monoclinic InNbS₃ (P2₁/m, no. 11); r²SCAN+D3(BJ); average of the 2 shortest interatomic distances from the In site 2.976 Å
monoclinic ordered Al₀.₅In₀.₅N (P2₁/m, no. 11); r²SCAN+D3(BJ); average of the 2 shortest interatomic distances from the In site 2.347 Å